DFT (PBEsol) gives the neutral lithium vacancy in LiNaNbO6Ta in R3, no. 146 (pure-element reservoirs, 40-atom supercell) a ΔE_f of 5.47 eV.

MACE-MPA-0 (machine-learned potential) predicts that the neutral sulfur vacancy in GeRb4S4 in P-43m, no. 215 (pure-element reservoirs, 36-atom supercell) has a ΔE_f of 1.66 eV.